Simulation summary

According to DFT (r2SCAN), a substitutional O impurity at the S site in S$_3$SeZn$_4$ (P-43m) (ordered alloy) has a Bader charge of the O atom in charge state 0 of -1.26 e.

According to DFT-PBEsol, a single Fe adatom on Pd(111) has a nearest-neighbor Pd distance at the saddle point of the minimum-barrier hop of 2.28 Å, a h$_{TS}$ of the easiest hop (zero at the clean surface's outermost atom) of 1.64 Å, a Bader charge at the saddle point of the lowest-barrier hop of 0.60 e and a magnitude of the adatom's Hirshfeld spin moment at the transition state of the lowest-barrier hop of 3.58 μ_B.

According to r2SCAN ΔSCF, an O atom (neighbours Ga at 1.80 Å (which has 4 O), Zn at 1.91 Å (4 O), Zn at 1.92 Å (4 O)) in amorphous Ga-Zn-O with Ga:Zn = 1:2 (quenched structure 5, no defects) (remark: not checked against measurements; a learned potential made the glass) has an O 1s BE shift vs. mean O BE of the defect-free film of -0.73 eV.

According to rev-vdW-DF2, MoN(PF$_3$)$_3$* dissociation to Mo(PF$_3$)$_3$* and N* on β-Mo$_2$N(001) (Mo/N termination) (remark: this method missed its lab check; the program warned about an electronic state) has a forward barrier E$_a$,fwd, referenced to the adsorbed reactant of 0.15 eV.

At the harmonic transition-state theory on rev-vdW-DF2 level, the SiFI3* → SiFI2* + I* elementary reaction on Si-terminated ZrSi2 ((021) facet, axes c < a < b) (remark: this method missed its lab check on barriers; the saddle is mainly another motion than the bond's breaking) shows a log₁₀ of the forward rate constant k$_f$ (s⁻¹) at 200 °C of 12.2, a log₁₀ of the forward rate constant k$_f$ (s⁻¹) at 300 °C of 12.2, a log₁₀ of the forward rate constant k$_f$ (s⁻¹) at 400 °C of 12.2, a 300 °C reverse rate constant per site at unit coverages, log10(k/s⁻¹) of -2.7 and a log₁₀ of the surface reaction probability per collision from the gas phase at 300 °C of 0.0.

At the harmonic transition-state theory on rev-vdW-DF2 level, the elementary step CH$_3$O* → HCHO* + H* on D0₂₃-type ZrAl$_3$(110) with Al termination (remark: this method missed its lab check on barriers) shows a log₁₀ of the forward rate constant k$_f$ (s⁻¹) at 200 °C of -6.6, a log₁₀ of the forward rate constant k$_f$ (s⁻¹) at 300 °C of -3.3, a log₁₀ of the forward rate constant k$_f$ (s⁻¹) at 400 °C of -0.9 and a 300 °C reverse rate constant per site at unit coverages, log10(k/s⁻¹) of 3.2.

At the r2SCAN on r2SCAN+rVV10 geometries level, a C atom (in CH2; bonded to 2 H, and to F and Al of the surface) of reacted CH2 (turned into CH2F (with F from the slab, on Al)) on (0001) face of alpha-phase Al$_2$O$_3$, fluorinated to 15.3 bridging F per nm² (coverage 0.73 × 10¹⁴ cm⁻²) (remark: other products may be lower) shows a ground-state Bader charge of C of -0.26 e, a q$_{Bader}$(C) with the core hole (hole charge included) of -0.75 e and a ΔN$_{Bader}$ of the adsorbate (core-hole state minus ground state, overestimates charge transfer) of 0.61.

According to transition-state theory on r2SCAN+rVV10, the etch step *NH + HF(g) → F (on 1 Al) + *NH-H (HF splitting its H-F bond) on AlN(10-10), with one OH on each top Al and one H on each top N (0.93 nm² cell) (remark: not checked against measurements; the surface is metastable, as it has a lower form) has a log10 of the reaction rate per free site (s⁻¹) from the gas at 1 Torr and 250 °C of -7.6, a log10 of the reaction rate per free site (s⁻¹) from the gas at 1 Torr and 600 °C of -3.7, a common logarithm of the elementary-step rate constant in s⁻¹ at 25 °C, referenced to the adsorbed state of -17.2, a common logarithm of the elementary-step rate constant in s⁻¹ at 250 °C, referenced to the adsorbed state of -4.6 and a common logarithm of the elementary-step rate constant in s⁻¹ at 600 °C, referenced to the adsorbed state of 2.1.

According to r2SCAN+rVV10, the reaction S-S + HCl → S-Cl + H-S of one molecule with one S-S bond in amorphous phase of GeS$_2$ (at one 2.05 Å bond picked for a low transition state, with the attacked S bonded to 1 S and 1 Ge, and the leaving S to 1 S and 1 Ge at an angle of 100° to the bond, in the product) (remark: a learned potential made the glass; the attacked bond doesn't fully break) has an internuclear distance r(S–S), attacked atom to leaving atom of 2.48 Å, a distance between the attacked S and the Cl of the molecule of 2.15 Å, a Cl(molecule)–H(transferred) distance of 5.11 Å and a S···H distance (leaving atom to transferred atom) of 1.36 Å.

According to DD-r2SCAN, a substitutional O impurity at the As site paired with a substitutional Si impurity at the As site in zinc-blende gallium arsenide (F-43m) (global-minimum configuration found for each charge state) has a relaxation volume of the defect with charge 0 of -15.9 Å3, a lower bound over defect orientations of the formation energy change per unit tensile biaxial strain in the (001) plane, defect charge 0 of 79 meV/%, a (dE_f/dε_∥)_max over orientations, (001) biaxial strain, tension positive, q = 0 of 97 meV/%, a strain derivative of the defect formation energy for uniaxial stress along [110] (tensile strain positive), charge state 0, minimum over defect orientations of 1 meV/% and a strain derivative of the defect formation energy for uniaxial stress along [110] (tensile strain positive), charge state 0, maximum over defect orientations of 80 meV/%.

According to r2SCAN-D4/SMD//B3LYP-D4, the aqueous peroxyacetic-acid/HF oxidation of the Ge-Si bond in GeH(SiH$_3$)$_2$-SiH$_3$ (a SiGe cluster model) (+3 explicit H2O, [preassociated etchant] = 1 M, one-step oxidation) (remark: this method missed its lab check) has a Gibbs free energy of association of the separated reactants into the reactant complex at 25 °C of 27.7 kJ/mol, a G$_{TS}$ − G$_{reactants}$ (separated reactants) for forming Ge-O and Si-O, breaking Ge-Si and O-O and transferring 4 H, at 25 °C of 79.2 kJ/mol and a Gibbs free energy of the product complex relative to the separated reactants at 25 °C of -380.4 kJ/mol.

At the r2SCAN+rVV10 on r2SCAN geometries level, amorphous Ga$_2$O$_3$ with one added La atom (charge q = +3, average of all cells) (remark: not checked against measurements; a learned potential made the glass) shows a migration barrier over 10 Å from the lowest-energy site of 3.72 eV.

At the r2SCAN+rVV10 level, hydroxylated bixbyite Y$_2$O$_3$(111) (3.1 bridging OH/nm²) after adsorption of 1.0 HF/nm² (periodic surface cell, 1.94 nm² in area) (remark: a rebuilt layer, which a real surface needn't reach) shows an E$_{vac}$(modified) − E$_{vac}$(unmodified), each relative to the potential deep in the slab of -0.12 eV.

According to DFT (r2SCAN), a substitutional N impurity at the O site paired with a vacant O site in Cu$_2$O (cuprous oxide) (Pn-3m) (charge -1, Cs but nearly C3v symmetry, local vibrational mode: the 2nd highest of 3) (remark: the structure may be metastable in r2SCAN) has a KE(defect N)/KE(mode) of 0.79, a squared amplitude of the normalised mass-weighted eigenvector on a Cu atom 1.80 Å from the defect N, larger of 2 such values of 0.10, a fraction of the mode's kinetic energy on a Cu atom 1.80 Å from the defect's N atom (smaller fraction of 2 such atoms) of 0.04, a fraction of the mode's kinetic energy on a Cu atom 1.81 Å from the defect's N atom of 0.03 and a displacement angle θ relative to ⟨100⟩ (defect N) of 24 deg.

At the HSE06 on r2SCAN+rVV10 geometries level, a free-standing (110) film of 6 cation layers cut from tetragonal (P42/nmc) HfO2 (indexed on a 3.6 × 3.6 × 5.2 Å cell, with 2 NH3 taken up on each face per 26 Å² cell) (remark: not checked against measurements; it may have no barrier to the lower form; sensitive to the arrangement of H; only metastable) shows a magnitude of the vacuum potential step across the slab of 0.02 eV.

At the rev-vdW-DF2//r2SCAN+rVV10 level, the removal of one surface atom as NbI3(g) on initially bare Nb(110), after adsorbing 13.0 I per nm² (0.92 nm² cell) (remark: not checked against measurements; a rebuilt layer, which a real surface needn't reach; an upper bound) shows an E$_{rem}$, lowest value among the sites found, any ligands sourced from the surface of 2.69 eV.

At the optB88-vdW//rev-vdW-DF2 level, CH$_3$O adsorbed on Si/Ti-terminated Ti$_5$Si$_3$(0001) (slab area 1.44 × 10⁻¹⁴ cm² per cell) (remark: not checked against measurements; the program warned about an electronic state) shows a mean formation energy per adsorbate at 0.7 per nm², referenced to CH$_4$(g), H$_2$O(g) and H$_2$(g) of -1.56 eV, a mean formation energy per adsorbate at 2.8 per nm², referenced to CH$_4$(g), H$_2$O(g) and H$_2$(g) of -1.23 eV, a mean formation energy per adsorbate at 3.5 per nm², referenced to CH$_4$(g), H$_2$O(g) and H$_2$(g) of -1.07 eV, a mean formation energy per adsorbate at 4.2 per nm², referenced to CH$_4$(g), H$_2$O(g) and H$_2$(g) of -0.95 eV and a mean formation energy per adsorbate at 5.6 per nm², referenced to CH$_4$(g), H$_2$O(g) and H$_2$(g) of -0.78 eV.

At the DFT-PBEsol level, the (650) surface of Ir (Fm-3m) (unreconstructed, vicinal to (110)) (remark: not checked against measurements) shows an electron work function of 5.02 eV. When Ir (fcc, Fm-3m) is measured, the work function is 5.3 eV (polycrystal).

According to harmonic transition-state theory on rev-vdW-DF2, the reaction Ta(CH3O)N* + H* → TaN* + CH3OH* on N-terminated ε-TaN(10-11) (remark: this method missed its lab check on barriers; a much lower path may exist) has a log10 of the forward rate constant in s⁻¹ at 200 °C, per site at unit coverages of -20.2, a log10 of the forward rate constant in s⁻¹ at 300 °C, per site at unit coverages of -14.6, a log10 of the forward rate constant in s⁻¹ at 400 °C, per site at unit coverages of -10.6 and a 300 °C reverse rate constant per site at unit coverages, log10(k/s⁻¹) of 3.8.

At the r2SCAN molecular dynamics level, the recoil ejection of InF from the surface of fluorinated bixbyite-type In$_2$O$_3$(111) with a bridging F density of 3.4 nm⁻² (outward-normal kick to the whole InF group incl. shared ligands, 3 In-O, 2 In-F and 2 F-In bonds to the surface, In 1.50 Å below the highest atom, 1.78 nm² cell, 0 K, one trajectory, 12.94 eV recoil, departing fragment = kicked atoms plus ligands that stayed on them, minus any that broke away) shows a drag-back force on the escaping fragment at 139.3 fs of 1.56 eV/Å, a drag-back force on the escaping fragment at 178.28 fs of 1.18 eV/Å, a drag-back force on the escaping fragment at 226.28 fs of -1.37 eV/Å and a drag-back force on the escaping fragment at 289.28 fs of -2.55 eV/Å.

At the rev-vdW-DF2 level, a bilayer of GaSe-type GaInS2 (S-In-Ga-S from the bottom) on PtSe2 in AbC AbbA stacking (bottom-up stacking notation, uppercase anions, strained into a commensurate 1×1 cell) (remark: not checked against measurements) shows a potential step ΔV (upper minus lower vacuum) of 412.6 mV, a rigid-layer shear mode frequency of 16.7 cm-1 and an interlayer breathing mode frequency in the rigid-layer approximation of 24.3 cm-1.

At the r2SCAN + Landauer transport level, Ni substituting for Al at the (211) twin boundary of θ-CuAl$_2$ (1.36 solutes per nm² of boundary) (remark: this method missed its lab check on pure metals' clean boundaries; may include another fault beside the boundary; may not be converged) shows an excess specific resistance relative to the clean boundary of 0.044 fΩ m², a specific resistance of 0.958 fΩ m², a mean electron reflectivity of 47.7 % and a Landauer G/A of 0.4977 ×10¹⁵ S/m².

According to rev-vdW-DF2, a single Mg adatom on Si(100)-(2×1), with one OH and one H on each dimer, and every OH on the same side of the row (remark: the same calculation in r2SCAN+rVV10 missed its lab check on barriers; the adatom is only metastable, as it can react with the surface; the search for paths was incomplete; a saddle lies slightly off the traced path) has a hopping diffusion barrier E$_{hop}$ along the lowest-barrier direction of 0.459 eV and an adatom migration barrier for hopping in the second most favourable direction of 0.561 eV.

According to DFT-PBEsol, Ru_Mo at the (112)[1-10] symmetric tilt grain boundary in C11b MoSi$_2$ (0.82 nm² per solute atom) (remark: not checked against measurements) has an energy change on moving the solute from a substitutional site in bulk MoSi$_2$ to the most stable segregation site of -0.30 eV.

According to harmonic transition-state theory on optB88-vdW//rev-vdW-DF2, the reaction MoH2(EtCp)2* → MoH(EtCp)2* + H* on Mo(110) precovered with 9.1 O per nm² (slab area 1.75 × 10⁻¹⁴ cm² per cell) (remark: the same calculation in rev-vdW-DF2 missed its lab check on clean surfaces' barriers; an adsorbate's ring lies on the surface, and has nearly left its metal; may be too fast, as any rise to the separated fragments isn't counted) has a log₁₀ of the forward rate constant k$_f$ (s⁻¹) at 200 °C of 10.2, a log₁₀ of the forward rate constant k$_f$ (s⁻¹) at 300 °C of 10.7 and a log₁₀ of the forward rate constant k$_f$ (s⁻¹) at 400 °C of 11.0.

According to hybrid DFT (HSE06), interstitial C in HfSiO4 (I41/amd) (in the lowest form on its migration path) (remark: a rival form or path lies close; not checked against measurements) has an Ω$_{rel}$ for q = +4 with E$_F$ at the valence-band maximum of 10.3 Å3 and a charge-state +4 relaxation volume, Fermi level pinned to the conduction band edge of 26.1 Å3.

According to ωB97M-V/C-PCM//B3LYP-D4, the aqueous oxidation of the Si-P bond of SiH2(OH)-PH2 (a cluster model of phosphorus-doped silicon) by peracetic acid with HF (microsolvated by 3 additional waters, 1 M etchant with its components preassociated, oxidation via a stepwise route) (remark: this method missed its lab check; the change with temperature is unreliable; a lower path may exist) has a base-10 logarithm of the per-bond Eyring rate in s⁻¹ at 80 °C and a pre-associated etchant concentration of 1 mol L⁻¹ of -2.8.

At the r2SCAN+rVV10 level, F adsorbed on clean Ru(10-10), coverage 6.5 nm⁻² (periodic surface cell, 0.92 nm² in area) (remark: from a provisional projection; its electronic state is in doubt; r2SCAN+rVV10's magnetism here may be an artefact) shows an average ICOHP of the F-Ru bonds for added F coordinated to 2 Ru of -2.28 eV and a mean F-Ru bond order (ICOBI) for added F bonded to 2 Ru of 0.26.

At the PW6B95-D3(BJ)//ωB97X-D3(BJ) level, gaseous Co((CH3)3CNH)(CO)3 (remark: a ground state's spin is unsure) shows a ΔE$_{ST}$ (singlet minus triplet) of 20.3 kJ/mol.

According to HSE06 on r2SCAN geometries, an O atom (bonded to 3 In; 3.56 Å from the defect) at an O vacancy (charge 0; the missing O was bonded to 3 In and 1 Zn; nearest metals Zn at 1.6 Å, In at 2.0 Å, In at 2.0 Å, In at 2.9 Å and In at 3.1 Å) in amorphous In-Zn oxide (In:Zn = 1:1) (remark: such values missed their lab check; a learned potential made the glass) has a C_Q(¹⁷O) of 5.94 MHz.

According to LDA on r2SCAN+rVV10 geometries, a ferroelectric Pca2_1 ZrO$_2$(001) film sandwiched between W(110) electrodes under short-circuit conditions (8 cation planes thick, bcc W strained to fit the film, abrupt single-domain model, polarization counted from cubic fluorite, with 1/2 H added for each outermost cation at its top interface, polarized toward the top interface) (remark: not checked against measurements) has an electric field across the film thickness (negative when opposing the polarisation) of 0.8 MV/cm.

According to CCSD(T)//ωB97X-D3(BJ), the gas-phase dissociative electron attachment e⁻ + MnCpF → MnF⁻ + Cp (remark: not checked against measurements) has a thermochemical onset at 0 K of 2.17 eV.